Calculated properties

crystal	case	method	remark	thermochemical reaction threshold ΔE(0 K) [eV]
gas-phase dissociative electron attachment e⁻ + Mg(NEtMe)(OH) → Mg(NEtMe)⁻ + OH	-	B2GP-PLYP-D3(BJ)//ωB97X-D3(BJ)	not checked against measurements	3.64
the gas-phase dissociative ionization e⁻ + As(tBu)Cl2 → AsCl2⁺ + tBu + 2 e⁻	-	B2GP-PLYP-D3(BJ)//ωB97X-D3(BJ)	not checked against measurements	11.09
electron-induced dipolar dissociation of gaseous SbCl3(PH3) into Cl⁻ and SbCl2(PH3)⁺	-	PBE0-D3(BJ)//ωB97X-D3(BJ)	not checked against measurements	6.60
process e⁻ + CF3CH2 → CF3 + CH2⁻ (dissociative attachment, gas phase)	parent molecule: 2,2,2-trifluoroethyl radical	ωB97M-V//ωB97X-D3(BJ)	not checked against measurements	3.99
the gas-phase ion-pair formation e⁻ + SnH3(SiMe3) → SnH3⁻ + SiMe3⁺ + e⁻	-	B2GP-PLYP-D3(BJ)//ωB97X-D3(BJ)	not checked against measurements	7.34
gas-phase dissociative electron attachment e⁻ + SiMe2(NH2) → SiMe(NH2) + CH3⁻	-	B2GP-PLYP-D3(BJ)//ωB97X-D3(BJ)	not checked against measurements	2.12
gas-phase dissociative ionization e⁻ + SiH3(iPr) → SiH2(iPr)⁺ + H + 2 e⁻	-	CCSD(T)//ωB97X-D3(BJ)	not checked against measurements	10.91
the gas-phase dissociative ionization e⁻ + ZnMe2(py) → ZnMe2⁺ + pyridine + 2 e⁻	py: pyridine	r²SCAN-D4//ωB97X-D3(BJ)	not checked against measurements	9.15
gas-phase ion-pair formation e⁻ + tBuCOOH → CH3C(CH2)(CH3)C(O)OH⁺ (rearranged) + H⁻ + e⁻	parent molecule: pivalic acid	B2GP-PLYP-D3(BJ)//ωB97X-D3(BJ)	not checked against measurements	10.47
the gas-phase dissociative ionization e⁻ + RuH(PF3)3 → RuH(PF3)2 + PF3⁺ + 2 e⁻	-	B2GP-PLYP-D3(BJ)//ωB97X-D3(BJ)	not checked against measurements	13.07
gas-phase ion-pair formation e⁻ + Rh(OMe) → Rh⁺ + OCH3⁻ + e⁻	-	r²SCAN-D4//ωB97X-D3(BJ)	not checked against measurements; an atom's spin-orbit lowering may be too small	8.83
the gas-phase dissociative electron attachment e⁻ + Ni(CO)2(NCMe) → Ni(CO)(NCMe)⁻ + CO	NCMe: acetonitrile	PBE0-D3(BJ)//ωB97X-D3(BJ)	not checked against measurements; the double hybrid and the other functionals disagree	0.92
the gas-phase ion-pair formation e⁻ + (SiMe2OMe)2O → (CH3)2SiOSi(CH3)2OCH3⁺ (rearranged) + OCH3⁻ + e⁻	parent molecule: 1,3-dimethoxytetramethyldisiloxane	PBE0-D3(BJ)//ωB97X-D3(BJ)	not checked against measurements	8.35
the gas-phase dissociative ionization e⁻ + Zr(NH2)2(NMe2)2 → Zr(NH2)(NMe2)2 + NH2⁺ + 2 e⁻	-	B2GP-PLYP-D3(BJ)//ωB97X-D3(BJ)	not checked against measurements	15.33
gas-phase dissociative ionization e⁻ + ZrMe(OMe) → Zr(OMe) + CH3⁺ + 2 e⁻	-	r²SCAN-D4//ωB97X-D3(BJ)	not checked against measurements; a ground state's spin is unsure	13.01
the gas-phase dissociative electron attachment e⁻ + BBr3(OMe2) → BBr2(OMe2) + Br⁻	-	PBE0-D3(BJ)//ωB97X-D3(BJ)	not checked against measurements	0.73
gas-phase ion-pair formation e⁻ + StBu → (CH3)2CS⁺ + CH3⁻ + e⁻	parent molecule: tert-butanethiyl radical	PBE0-D3(BJ)//ωB97X-D3(BJ)	not checked against measurements	9.84
the gas-phase dissociative electron attachment e⁻ + CrO2Cl2 → CrOCl2 + O⁻	-	PBE0-D3(BJ)//ωB97X-D3(BJ)	not checked against measurements; the double hybrid and the other functionals disagree	2.17
gas-phase ion-pair formation e⁻ + Rh(hfac)(CO)2 → Rh(hfac)(CO)⁻ + CO⁺ + e⁻	hfac: hexafluoroacetylacetonato	r²SCAN-D4//ωB97X-D3(BJ)	not checked against measurements	13.86
electron-induced dipolar dissociation of gaseous CCl3Br into Cl⁻ and CCl2Br⁺	-	PBE0-D3(BJ)//ωB97X-D3(BJ)	not checked against measurements	7.24
gas-phase dissociative electron attachment e⁻ + SiH2(OtBu) → SiH(OtBu) + H⁻	-	r²SCAN-D4//ωB97X-D3(BJ)	not checked against measurements	1.89
Cl atom elimination from SeCl3 upon gas-phase electron capture to leave the SeCl2⁻ anion	-	r²SCAN-D4//ωB97X-D3(BJ)	not checked against measurements	-1.12
reaction MnCl(CO)2(g) + e⁻ → MnCl(CO)⁻(g) + CO⁺(g) + e⁻	-	CCSD(T)//ωB97X-D3(BJ)	not checked against measurements	13.39
gas-phase dissociative ionization e⁻ + AlH3(py) → AlH3 + pyridine⁺ + 2 e⁻	py: pyridine	ωB97M-V//ωB97X-D3(BJ)	not checked against measurements	10.36
loss of Cl⁻ from CoH2Cl on gas-phase electron attachment to leave neutral CoH2	-	ωB97M-V//ωB97X-D3(BJ)	not checked against measurements; unsure, as CCSD(T) disagrees; a ground state's spin is unsure; a species has a lower, rearranged form	-1.31
gas-phase ion-pair formation e⁻ + C2F5CH=CH2 → CH2CHCF2⁺ + CF3⁻ + e⁻	parent molecule: 3,3,4,4,4-pentafluoro-1-butene	B2GP-PLYP-D3(BJ)//ωB97X-D3(BJ)	not checked against measurements	9.47
electron-induced dipolar dissociation of gaseous GeFBr2 into Br⁻ and GeFBr⁺	-	B2GP-PLYP-D3(BJ)//ωB97X-D3(BJ)	not checked against measurements	8.42
electron-impact cracking of GaFCl2 gas to GaFCl⁺ + Cl + 2e⁻	-	B2GP-PLYP-D3(BJ)//ωB97X-D3(BJ)	not checked against measurements	12.70
OH⁻ formation from gaseous Ru(OH)3 by electron-induced ion-pair dissociation, leaving Ru(OH)2⁺	-	r²SCAN-D4//ωB97X-D3(BJ)	not checked against measurements; a ground state's spin is unsure	10.01
loss of F⁻ from CF3CHFCF3 on gas-phase electron attachment to leave neutral CF3CHFCF2	parent molecule: 1,1,1,2,3,3,3-heptafluoropropane	PBE0-D3(BJ)//ωB97X-D3(BJ)	not checked against measurements	1.90
gas-phase dissociative ionization e⁻ + VO(OiPr)3 → VO(OiPr)2 + OiPr⁺ (rearranged) + 2 e⁻	-	PBE0-D3(BJ)//ωB97X-D3(BJ)	not checked against measurements	9.23
gas-phase dissociative electron attachment e⁻ + n-C3F7OCF=CF2 → CF2CFOCF2CF2 + CF3⁻	parent molecule: perfluoro(propyl vinyl ether)	ωB97M-V//ωB97X-D3(BJ)	not checked against measurements	2.17